First-principles data

When the (100) surface of ThPt2 (I4/mmm) (6.2 Å film) is calculated with PBEsol, the surface energy σ is 1.8 J m⁻².

When Al6N5P (R3) is calculated with vdW-DF-cx (remark: doubtful: it includes the strain energy of another functional's geometry), the E$_{f}$ is -1.2 eV/atom.

We ran r²SCAN on Ag2InBSe4 (I-4) and found that its unit-cell parameter a is 5.929 Å and its unit-cell edge length c is 10.69 Å.

We ran HSEsol on a neutral palladium vacancy (site 1 of 2) in Pd$_{3}$Ti (I4/mmm) (32-atom cell) and found that its D(E) averaged from about 0.4 eV below to about 0.4 eV above E$_{F}$ is 0.373 states/eV per atom.

We ran LDA on the (100) surface of AgCd2AlO4 (I-42m) (10.1 Å film) and found that its electron affinity is 6.6 eV.

We ran HSE03 on a (001) film of CoNi2 (about 10 Å thick, with Ru for the outermost Ni) and found that its D(E) averaged from about 0.2 eV below to about 0.2 eV above E$_{F}$ is 0.415 states/eV per atom, its spin polarisation near the Fermi level is -31.03 % and its highest spin magnetic moment among all atomic sites is 2.364 μB.

When BiSn$_{5}$Mg$_{6}$ (C2/m) is calculated with LDA, the D(E) averaged from about 0.4 eV below to about 0.4 eV above E$_{F}$ is 0.392 states/eV per atom.

We ran r²SCAN on the (100) AlIr$_{2}$TiY surface (I-4m2) (6.0 Å film) and found that its vacuum work function is 3.8 eV.